When boron carbide in No. 8 is calculated with a fit to the RPA's screening (on r²SCAN's bands), the screening parameter μ is 1.50 Å⁻¹.
When Ba2LaCu2NbO8 in Ima2 (temperature: 300) is calculated with Boltzmann equation in r²SCAN+U, the mean fractional linewidth ⟨Γ/ω⟩ at T = 300 K from the r2SCAN+U phonon Boltzmann equation is 2.72 % and the off-diagonal share of the phonon thermal conductivity at 300 K in an r2SCAN+U BTE calculation is 18.66 %.
When Ni$_4$SnSb$_{12}$ in No. 204 is calculated with r2SCAN, the mean atomic volume is 23.3 Å³ per atom.
We ran r²SCAN+U on iron(III) selenate in No. 14 and found that its mean atomic volume is 13.5 Å³ per atom.
When LuZnSn in No. 194 is calculated with phonons alone in r²SCAN, at 300 K, the r2SCAN electron mean free path at 300 K is 20.2 nm.
We ran G0W0 with spin-orbit coupling on La3BiO6 in R-3 and found that its calculated band gap E$_g$ is 4.14 eV.
When vaterite-type gadolinium borate in No. 15 is calculated with HSE06, the calculated smallest direct band-gap energy E$_g$,dir is 6.88 eV and the calculated band gap including spin-orbit coupling is 6.72 eV.
We ran Boltzmann equation in the hybrid HSE06 on zinc aluminate spinel and found that its relative coherence contribution to the lattice thermal conductivity at 300 K (BTE, HSE06) is 3.33 %, its κ$_L$,max/κ$_L$,min at 300 K (HSE06, BTE) is 1.00, its lowest principal lattice thermal conductivity (LTC) at 300 K from an HSE06 phonon BTE calculation is 29.47 W/(m·K), its average phonon linewidth-to-frequency ratio at 300 K from the Boltzmann transport equation with HSE06 is 0.82 %, its average lattice thermal conductivity at 300 K from the Boltzmann transport equation (HSE06) is 29.47 W/(m·K) and its average lattice thermal conductivity at 300 K for a grain size of 20 nm (HSE06) is 8.26 W/(m·K). As measured, ZnAl2O4 (Fd-3m) has a thermal conductivity of 27.3 W/(m K) (ceramic, 97.0% dense, xenon flash).